DFT results

Q: What does PET-OMat-S (machine-learned potential) give for NiCoHf<sub>2</sub>Si<sub>2</sub>Ge<sub>2</sub> (P1) (P1-ordered, unlike-pair fraction 38%)?
A: The energy relative to the Pm order with 75% unlike pairs is -1.442 meV/atom.